Simulation summary

formula  system  functional  remark  oxygen-17 quadrupolar coupling C_Q [MHz]  quadrupolar asymmetry
amorphous InGaZnO4 (a-InGaZnO4)  O atom (neighbours Ga at 1.81 Å (which has 4 O), Zn at 1.93 Å (5 O), Zn at 2.01 Å (3 O); 2.6 Å from the defect) at interstitial H (charge -1; as H on metal; nearest metals Zn at 1.6 Å, Zn at 1.8 Å, Ga at 2.6 Å, Zn at 2.7 Å and In at 3.2 Å)  LAK on r²SCAN geometries  such values missed their lab check; a learned potential made the glass; usually not the lowest form at this charge  4.50  0.74